Computed values

Task: estimate the r²SCAN molecular dynamics result for a recoiling O atom in InGaZnO4 (layered, Ga/Zn-ordered structure, axes b < a < c, bonded to 1 Ga and 3 In, 182-atom cell at 0 K, kicked along [1 -0.25 -0.31], 65° from pointing at a bonded neighbour, on a line that passes 0.7 Å from the O atom 4.5 Å ahead) (remark: this method missed its lab check in oxides; may be off, as a trajectory didn't conserve energy well; may depend on the k-points and the cell's size; from the kinematics of one head-on collision with a free atom).
Answer: kinematic threshold energy Eth of incident Xe ions for any lasting lattice damage 32.3 eV and knock-on threshold Eth (incident electron energy, any stable defect) 84.2 keV